N-substituted 2H-MoTe₂ (P63/mmc, 6.25% of the Te sublattice, 1.6×10²¹ dopants/cm³) (bulk layered material, ordered neutral dopants, lattice constants fixed at pristine r2SCAN+rVV10 values, SOC neglected) was studied in TASK on r²SCAN+rVV10 geometries (remark: not checked against measurements), where its theoretical centroid of the second-lowest in-gap impurity band, measured from the valence band maximum equals 1.19 eV, its theoretical lower edge of the second-lowest in-gap impurity band relative to the valence band maximum equals 0.87 eV, its theoretical maximum energy of the second-lowest defect band in the gap above the VBM equals 1.36 eV, its filled fraction of the second-lowest in-gap dopant band equals 0.0 %, its localisation on N of the next-to-lowest impurity band in the gap equals 0.0 % and its nitrogen-neighbour weight of the 2nd-lowest impurity band in the gap equals 77 %.

Within LAK on r²SCAN geometries, heavily antimony-doped GaN (P63mc, 6.25% of the nitrogen replaced, 2.7×10²¹ dopant atoms/cm³) (periodic dopants in the neutral charge state, lattice vectors of the r2SCAN-relaxed undoped host, spin-orbit effects omitted) (remark: not checked against measurements; the valence band edge is ill-defined) is found to have a theoretical centroid of the second-lowest in-gap impurity band, measured from the valence band maximum of 0.92 eV, a theoretical lower edge of the second-lowest in-gap impurity band relative to the valence band maximum of 0.63 eV, a theoretical maximum energy of the second-lowest defect band in the gap above the VBM of 2.19 eV, a filled fraction of the second-lowest in-gap dopant band of 100 %, a localisation on Sb of the next-to-lowest impurity band in the gap of 40 % and an antimony-neighbour weight of the 2nd-lowest impurity band in the gap of 20 %.